Simulation summary

Q: What does RPA+ on r2SCAN's orbitals give for Cu migration by the interstitial mechanism in SrTiO3 (tetragonal, charge +2, unpaired electrons: 1) (remark: this method missed its lab check)?
A: The migration barrier (in all three dimensions) is 1.87 eV.

Q: What does r2SCAN on a learned potential's paths give for Sr migration by the interstitial mechanism in Sr3Au2 [R-3] (path: the easiest)?
A: The migration barrier is 0.23 eV.